First-principles data

Within HSE06, on the structure from r2SCAN, of the electrons alone, at long wavelengths, LuRbCs2F6 (No. 225) is found to have a HSE06 refractive index of 1.444 and a birefringence Δn calculated with HSE06 of 0.000.
CsLi2Re3O12 (R-3c) was studied in HSE06, on the structure from r2SCAN, of the electrons alone, at long wavelengths, where its HSE06 refractive index equals 1.562 and its birefringence Δn calculated with HSE06 equals 0.024.
BeSO4 (beryllium sulfate) (No. 218) was studied in HSE06, on the structure from r2SCAN+rVV10, of the electrons alone, at long wavelengths, where its HSE06 refractive index equals 1.427 and its birefringence Δn calculated with HSE06 equals 0.000.
trigonal lithium hexafluorozirconate was studied in HSE06, on the structure from r2SCAN, of the electrons alone, at long wavelengths, where its HSE06 refractive index equals 1.482 and its birefringence Δn calculated with HSE06 equals 0.009.
TlRbCs2F6 (No. 225) was studied in HSE06, on the structure from r2SCAN, of the electrons alone, at long wavelengths, where its HSE06 refractive index equals 1.476 and its birefringence Δn calculated with HSE06 equals 0.000.
AlRhNbLi (No. 216) was studied in HSE06, on the structure from r2SCAN, of the electrons alone, at long wavelengths, where its HSE06 refractive index equals 4.759 and its birefringence Δn calculated with HSE06 equals 0.000.